Q: What does r²SCAN give for Tb3WO6(BO3) (#173)?
A: The rms displacement at 298 K (O, c) is 0.082 Å and the rms displacement at 298 K (O, perpendicular to c) is 0.083 Å.

Task: estimate the r²SCAN result for phenacite-type Li2WO4.
Answer: mean phonon frequency (Li) 404 cm-1, mean phonon frequency (W) 190 cm-1 and mean phonon frequency (O) 462 cm-1

Q: What does r2SCAN and HSE06 give for CaCu3O4 (#65)?
A: The strongest infrared line is 560 cm-1, the strongest infrared line's intensity is 1608 km/mol, the total infrared intensity is 4545 km/mol and the highest polar longitudinal frequency is 702 cm-1.

Q: What does r²SCAN give for CuMg3O4 (#221)?
A: The highest mode slope is 4.1 cm-1/GPa, the highest mode Gruneisen parameter is 1.34, the least Gruneisen parameter of modes from 50 cm-1 is 0.61 and the bulk modulus is 175 GPa.

Q: What does r²SCAN give for ilmenite-type ZnSiO3 (#148) (at a temperature of 300 K)?
A: The lattice thermal conductivity (a) is 15 W/(m K), the lattice thermal conductivity (b) is 15 W/(m K) and the lattice thermal conductivity (c) is 8.5 W/(m K).

Task: estimate the r²SCAN result for Li3TaO4 (#13).
Answer: static dielectric constant 18.0

Q: What does r²SCAN give for BaSr2MoN4 (#31) (remark: signs depend on the cell's orientation)?
A: The piezoelectric stress coefficient (e15) is 0.26 C/m², the piezoelectric stress coefficient (e24) is 0.29 C/m², the piezoelectric stress coefficient (e31) is 0.59 C/m², the piezoelectric stress coefficient (e32) is 0.47 C/m² and the piezoelectric stress coefficient (e33) is -0.89 C/m².

Q: What does r2SCAN and r2SCAN+rVV10 give for NaInBr4 (#19) (remark: signs depend on the cell's orientation)?
A: The electrons' part of the Pockels coefficient (r63) is 0.25 pm/V, the electrons' part of the Pockels coefficient (r41) is 0.25 pm/V and the electrons' part of the Pockels coefficient (r52) is 0.25 pm/V.

Q: What does r2SCAN + SOC give for holes in Sn4GeSe5 (#79) (remark: The undoped crystal's own electrons and holes change the coefficient by 10 μV/K or more up to 10¹⁹ per cm³ at 600 K and up to 10²⁰ at 900 K, and the second set's often at heavier doping and lower temperature too. Those values hang on the gap, and on giving electrons and holes the same relaxation time. r2SCAN usually makes a gap too narrow. HSE06 gives these bands a gap of 0.34 eV)?
A: The Seebeck coefficient at 300 K (doping 1e+18 per cm³) is 421 μV/K, the Seebeck coefficient at 300 K (doping 1e+19 per cm³) is 239 μV/K, the Seebeck coefficient at 300 K (doping 1e+20 per cm³) is 101 μV/K and the Seebeck coefficient at 300 K (doping 1e+21 per cm³) is 40 μV/K.

Q: What does r2SCAN + SOC give for electrons in CaSc2Te4 (P2/m) (remark: The undoped crystal's own electrons and holes change the coefficient by 10 μV/K or more up to 10¹⁸ per cm³ at 300 K, up to 10¹⁹ at 600 K and up to 10²⁰ at 900 K, and the second set's often at heavier doping and lower temperature too. Those values hang on the gap, and on giving electrons and holes the same relaxation time. r2SCAN usually makes a gap too narrow. HSE06 gives these bands a gap of 0.54 eV)?
A: The highest power factor over relaxation time (with a coefficient of at least 100 microvolt per K, 300 K) is 7.9 ×10¹⁰ W/(m K² s).

Task: estimate the r²SCAN result for Ho4PdGa12 (Im-3m).
Answer: plasma energy 3.6 eV, root mean square Fermi speed 0.66 ×10⁶ m/s, states of both spins at Fermi level 0.20 per eV per atom, electron phonon coupling lambda 0.30, transport electron phonon coupling 0.30 and phonon energy below which half of the transport coupling lies 14 meV

Q: What does r²SCAN give for YSc6S8 (#225)?
A: The plasma energy is 4.4 eV, the root mean square Fermi speed is 0.62 ×10⁶ m/s, the states of both spins at Fermi level is 0.37 per eV per atom, the electron phonon coupling lambda is 0.43, the transport electron phonon coupling is 0.59 and the phonon energy below which half of the transport coupling lies is 18 meV.